Q: What does LAK on r2SCAN geometries give for an O atom (bonded to 2 Ga and 2 Zn; 2.78 Å from the defect) at an O vacancy holding two H (charge +2; as one H on metal and a hydroxyl; the missing O was bonded to 1 In, 1 Ga and 2 Zn; nearest metals Ga at 1.9 Å, Zn at 2.1 Å, Zn at 2.5 Å, In at 2.6 Å and Ga at 3.5 Å) in non-crystalline InGaZnO4 formed by cooling at 3 kelvin per picosecond (remark: such values missed their lab check; a learned potential made the glass; includes a lasting rearrangement of the glass)?
A: The ¹⁷O quadrupolar coupling constant C_Q is 4.39 MHz.